Computed values

LDA run on CaNi2InZn2 in P-3m1 finished: C33 = 77.79 GPa, C44 = 39.37 GPa, isotropic Poisson ratio (VRH) = 0.289, speed of sound (longitudinal, polycrystalline) = 4.439 km/s, shear sound speed (polycrystalline) = 2.420 km/s, θD from the mean sound velocity = 316.4 K
HISS run on SnGe5Si2 in Pmm2 finished: average volume per atom = 23 Å³ per atom
PET-OMat-S (machine-learned potential) run on Ca₄NPTe in #63 finished: enthalpy of formation = -1.2 eV atom⁻¹
PET-MAD-S 1.6 (machine-learned potential) run on Na2NiZnO4 in P2/m, +2.4% uniaxial strain along [100] finished: minimum optical phonon frequency ω_min at the Γ point (imaginary modes negative) = 121.5 cm-1
HSE06 run on Cr₂Ti in #227, shear strain of +1.12% between the [001] and [110] directions (remark: without LO-TO splitting) finished: highest-frequency Γ mode without LO–TO splitting = 409 cm-1
PBEsol run on ordered In₀.₇₅Al₀.₂₅Sb₀.₂₅As₀.₇₅ in #25 finished: incompressibility = 54 GPa
PBEsol+D3(BJ) run on LiSi2P3 in Imm2 finished: minimum optical phonon frequency ω_min at the Γ point (imaginary modes negative) = 54.02 cm-1
HSE06 run on Zn2InGa in P4/mmm finished: calculated energy band gap = 0.0 eV
PET-OMat-S (machine-learned potential) run on La2YRu3Si6 in C2/m finished: θD from the mean sound velocity = 279.3 K
HSE06 run on ordered Si₀.₆₂₅Ge₀.₃₇₅ in #215 finished: calculated energy band gap = 1.1 eV
r²SCAN run on AlZn₂PdGd in #44 (remark: without LO-TO splitting) finished: highest-frequency Γ mode without LO–TO splitting = 275 cm-1
HSE06+D3 run on CClF₃ in #36, at 8 GPa finished: calculated energy band gap = 8.7 eV
MGGAC run on InRaO₆I in #149 (remark: doubtful) finished: orientationally averaged effective hole mass (harmonic average) = 2.974 m0
r²SCAN run on SnHgS2 in P-3m1 finished: cell length a = 3.657 Å, cell length c = 9.211 Å, density = 5.970 g/cm³, mean nearest-neighbour distance = 2.844 Å
PBEsol run on Sn₂CAs₄ in #41 finished: D(E) averaged from about 0.4 eV below to about 0.4 eV above EF = 0.261 states/eV per atom, G_VRH = 7.53 GPa, Young's modulus (Voigt–Reuss–Hill average) = 20.30 GPa, isotropic Poisson ratio (VRH) = 0.348, speed of sound (longitudinal, polycrystalline) = 2.584 km/s, shear sound speed (polycrystalline) = 1.247 km/s
EV93 run on V₂ZnO₆ in #5, shear strain of +5.4% between the [010] and [001] directions finished: mean electronic dielectric constant ε∞ = 4.411, long-wavelength refractive index n∞ averaged over polarisation directions = 2.100